{"formula": "trigonal MgCd3STe3", "sg": "P3m1", "xc": "DFT-PBEsol", "mean electron effective mass [electron masses]": 0.10}
{"formula": "rhombohedral Bi2SSe2", "sg": "R-3m", "xc": "HSE06+D3", "computed band gap [eV]": 0.9}
{"formula": "MgCd4Hg3S8", "sg": "P3m1", "xc": "DFT (r2SCAN)", "computed smallest direct gap [eV]": 0.759}
{"formula": "monoclinic Ti2VMoC4", "sg": "P2/m", "xc": "DFT (r2SCAN)", "density [g/cm³]": 6.134, "mean distance to the nearest neighbour [Å]": 2.129, "lattice constant a [Å]": 5.232, "lattice constant b [Å]": 3.022, "lattice constant c [Å]": 5.271, "β of the conventional cell [°]": 109.3}
{"formula": "InGa3PBi3", "sg": "Pmm2", "xc": "PET-OMat-S (machine-learned potential)", "formation energy [eV per atom]": 0.0}
{"formula": "trigonal CMn2", "sg": "P-3m1", "case": "with the lattice vectors of CV2", "xc": "hybrid DFT (HSE06)", "lowest optical phonon at the zone centre (negative if imaginary) [cm⁻¹]": 227.5}
{"formula": "orthorhombic Sc2ZrN3", "sg": "Immm", "xc": "hybrid DFT (HSE06)", "remark": "without LO-TO splitting", "highest zone-center phonon frequency [cm⁻¹]": 566}
{"formula": "orthorhombic VRh", "sg": "Cmmm", "case": "under biaxial strain of +4.5% in the (100) plane, other dimensions fixed", "xc": "MS2", "computed band gap [eV]": 0.0}
{"formula": "rhombohedral CdB2GeO6", "sg": "R-3", "xc": "LDA+U", "remark": "doubtful", "hole mass (harmonic mean over directions) [m_e]": 1.650}
{"formula": "rhombohedral MnHfH6", "sg": "R-3m", "xc": "DFT-PBEsol", "net magnetic moment [μB per atom]": 0.1}
{"formula": "Hf3SnO8", "sg": "P-43m", "xc": "hybrid DFT (HSE06)", "volume [Å³ per atom]": 11}
{"formula": "orthorhombic SnO2", "sg": "Pbca", "case": "+0.5% (001) biaxial strain", "lab value": "unstrained SnO2 (rutile, P42/mnm): highest zone-centre phonon = 776 cm⁻¹ (single crystal, B2g, Raman)", "xc": "rigid-ion Morse (force field)", "remark": "doubtful: this method may have relaxed the cell to another structure than the given one; without LO-TO splitting", "highest zone-center phonon frequency [cm⁻¹]": 814}
{"formula": "tetragonal PtAl5", "sg": "I4/mcm", "xc": "hybrid DFT (HSE06)", "volume [Å³ per atom]": 17}
{"formula": "Zr2MnVPt4", "sg": "Cmmm", "xc": "DFT (r2SCAN)", "formation energy [eV per atom]": -0.9}
{"formula": "orthorhombic TiTaW4", "sg": "Cmmm", "xc": "EAM (force field)", "bulk modulus [GPa]": 241}
{"formula": "tetragonal LaCoNiAs2", "sg": "I-4m2", "case": "-3% [001] uniaxial strain, lateral dimensions fixed", "xc": "PBEsol+SOC", "density of states within about 0.2 eV of the Fermi level [states/eV per atom]": 0.826, "largest spin moment on one atom [μB]": 0.388, "largest orbital moment on one atom, in size [μB]": 0.053}
{"formula": "marcasite FeS2", "sg": "Pnnm", "case": "-0.75% biaxial strain in the (001) plane", "xc": "mBJ", "computed band gap [eV]": 1.9}
{"formula": "orthorhombic CdZn7Se2Te6", "sg": "Pmm2", "case": "+0.8% (010) biaxial strain", "xc": "DFT-PBEsol", "volume [Å³ per atom]": 27}
{"formula": "B19 TiAu", "sg": "Pmma", "case": "+0.5% (001) biaxial strain", "xc": "DFT (LDA)", "net magnetic moment [μB per atom]": 0.2}
{"formula": "cubic MnPd2Ga", "sg": "Fm-3m", "xc": "DFT (r2SCAN)", "remark": "without LO-TO splitting", "highest zone-center phonon frequency [cm⁻¹]": 215}
{"formula": "Ga6Se5S", "sg": "P3m1", "xc": "HSE06+D3(BJ)", "remark": "without LO-TO splitting", "highest zone-center phonon frequency [cm⁻¹]": 340}
{"formula": "cubic K2NbRuO6", "sg": "Fm-3m", "xc": "DFT-PBEsol", "formation energy [eV per atom]": -1.9}
{"formula": "InGaN2", "sg": "R3m", "xc": "DFT (r2SCAN)", "density [g/cm³]": 6.559, "mean distance to the nearest neighbour [Å]": 2.010, "lattice constant a [Å]": 3.353, "lattice constant c [Å]": 33.17, "mean distance from the N site to its 4 nearest neighbours [Å]": 2.062}
{"formula": "rhombohedral Sn5S2Se2Te", "sg": "R3m", "xc": "PET-MAD-S 1.6 (machine-learned potential)", "shear modulus (Hill average) [GPa]": 16.21, "Young's modulus (Hill average) [GPa]": 41.03, "elastic constant C11 [GPa]": 71.44, "elastic constant C12 [GPa]": 22.82, "elastic constant C13 [GPa]": 22.98, "elastic constant C33 [GPa]": 24.44}
{"formula": "monoclinic Rb2OsO2F4", "sg": "C2/m", "case": "under +0.75% shear between [010] and [100]", "xc": "DFT-PBEsol", "computed band gap [eV]": 1.2}
{"formula": "tetragonal Nb7Pt", "sg": "I4/mmm", "xc": "DFT-PBEsol", "density of states within about 0.2 eV of the Fermi level [states/eV per atom]": 0.792, "shear modulus (Hill average) [GPa]": 70.01, "Young's modulus (Hill average) [GPa]": 188.3, "elastic constant C11 [GPa]": 286.8, "elastic constant C12 [GPa]": 171.9, "elastic constant C13 [GPa]": 147.8}
{"formula": "Al2B3N5", "sg": "Imm2", "case": "+2% biaxial strain in the (001) plane", "xc": "PET-OMAD-S+D3(BJ) (machine-learned potential)", "mean lattice thermal conductivity at 300 K [W/(m K)]": 85.64, "mean lattice thermal conductivity at 300 K with a single isotope of each element [W/(m K)]": 88.54}
{"formula": "Ba2CdGa2O6", "sg": "C2/m", "xc": "hybrid DFT (HSE06)", "remark": "without LO-TO splitting", "highest zone-center phonon frequency [cm⁻¹]": 753}
{"formula": "orthorhombic MoPtNi2", "sg": "Pmm2", "xc": "revTPSS", "formation energy [eV per atom]": -0.1}
{"formula": "orthorhombic RuPt2", "sg": "Immm", "xc": "hybrid DFT (HSE06)", "lowest optical phonon at the zone centre (negative if imaginary) [cm⁻¹]": 103.7}
{"formula": "fluorite-type PtSn2", "case": "under biaxial strain of +2% in the (111) plane, other dimensions fixed", "xc": "hybrid DFT (HSE06)", "remark": "without LO-TO splitting", "highest zone-center phonon frequency [cm⁻¹]": 137}
{"formula": "rhombohedral LiPbSeI", "sg": "R3m", "xc": "DFT-PBEsol", "volume [Å³ per atom]": 28}